Computed values

Within PBEsol on r2SCAN+rVV10 geometries, a polar o-phase (Pca21) Hf0.5Zr0.5O2 (101) film with 8 layers of metal ions and vacuum on both sides (polarization along the c axis, alternating Hf/Zr layers, coverage of 3 NH3 per 37 Å² on each surface) (remark: not checked against measurements) is found to have an energy of the parent bulk crystal relative to the bulk monoclinic (P21/c) phase of 55.2 meV per cation.